Simulation summary

tetragonal LiPt4Zn3 [P4/mmm, No. 123] / DFT-r2SCAN / theoretical band gap: 0.00 eV
orthorhombic Cr2Se2Br [Pnma, No. 62] / DFT-r2SCAN / theoretical band gap: 0.06 eV